Computed values

| Formula | Space group | Theory | Result |
|---|---|---|---|
| Ba2PtHfO6 | No. 225 | r²SCAN | shear modulus 102 GPa; Young's modulus 258 GPa; Poisson ratio 0.26; density 9.01 g/cm³; hydrostatic bulk modulus 178 GPa; universal anisotropy index 0.23 |
| FrLaNb2O7 | No. 123 | r²SCAN | field gradient Vzz (Fr) 2.76 ×10²¹ V/m²; field gradient's asymmetry (Fr) 0.00; field gradient Vzz (La) 3.47 ×10²¹ V/m²; field gradient's asymmetry (La) 0.00; quadrupole coupling size (La) 17.3 MHz; highest NQR line (La) 3.71 MHz |
| BiGa2CrO6 | No. 15 | r2SCAN+U | Neel temperature 6.4 K; mean field temperature 9.1 K; Curie Weiss temperature -0.86 K; magnon bandwidth 2.3 meV; fastest magnon speed 0.70 km/s; slowest magnon speed 0.35 km/s |
| C13H10BrNO | No. 2 | r2SCAN+rVV10 | bulk over shear modulus 1.79; longitudinal sound speed 3.64 km/s; transverse sound speed 2.06 km/s; mean sound speed 2.29 km/s; Debye temperature 316 K; minimum lattice thermal conductivity 0.93 W/(m K) |
| VFeCoIr | Pmmm | r²SCAN | unscreened plasma energy of free electrons 4.89 eV; least unscreened plasma energy over polarisations 4.35 eV; lowest plasmon 21.59 eV; sunlight absorbed by an opaque piece 36 %; daylight through a 10 nm film 8 %; width of hyperbolic range 0.00 eV |
| Fr2EuAgBr6 | Fm-3m | r2SCAN+rVV10 | colour CIELAB (L*) 33; colour CIELAB (a*) 0.00; colour CIELAB (b*) -5; colour CIELAB (C*) 5 |
| ScTiIn2 | No. 123 | r²SCAN | bulk modulus 82 GPa |
| La6InSe5 | No. 12 | r2SCAN+rVV10 | interband ε2 (0.5 eV) 22; interband ε2 (0.75 eV) 14; interband ε2 (1 eV) 16; interband ε2 (1.25 eV) 15; interband ε2 (1.5 eV) 9.8; interband ε2 (2 eV) 6.0 |
| LaMo3(BO3)4 | R32 | r2SCAN+U | mean spins with what they induce (Mo) 3 μB |
| BaAuZn2Sn | I4mm | r²SCAN | absorption of a small sphere in water (400 to 700 nm) 16 μm²/μm³; absorption of a small sphere in water (700 to 1350 nm) 5.4 μm²/μm³ |
| Y2Co3Ru3B4 | No. 10 | r²SCAN | plasma frequency 3.14 eV; rms Fermi velocity 3.18 ×10⁵ m/s; resistivity times mean free path 17.6 ×10⁻¹⁶ Ω m²; lowest plasma frequency 2.58 eV; highest plasma frequency 3.89 eV; resistivity times mean free path along best axis 12.3 ×10⁻¹⁶ Ω m² |
| SrLaAg2 | Fm-3m | r²SCAN | absorption of a small sphere in water (400 to 700 nm) 30 μm²/μm³; absorption of a small sphere in water (700 to 1350 nm) 12 μm²/μm³ |
| SrAgIO6 | No. 149 | r2SCAN shifted to the HSE06 gap | refractive index at long wavelengths 2.23; electronic permittivity 4.99; refractive index at 589 nm 2.66; birefringence at long wavelengths 0.395; birefringence at 589 nm 0.735; onset of direct absorption at 1 per μm 2.17 eV |
| FrTl3Cl4 | Cmmm | r2SCAN+rVV10 shifted to the HSE06 gap | onset of direct absorption at 1 per μm 3.79 eV; computed onset above band gap 0.08 eV; onset of direct absorption at 10 per μm 4.42 eV; direct absorption at 589 nm 0.00 per μm; efficiency of an ideal solar cell 0.5 μm thick by direct absorption 0.3 % |
| Cs2Mg3I8 | No. 12 | r2SCAN+rVV10 | field gradient Vzz (Cs) -8.23 ×10²¹ V/m²; field gradient's asymmetry (Cs) 0.17; quadrupole coupling size (Cs) 0.683 MHz; highest NQR line (Cs) 0.146 MHz |
| Pt3InSb2 | No. 63 | r²SCAN | states at Fermi level with spin-orbit coupling 0.38 per eV per atom |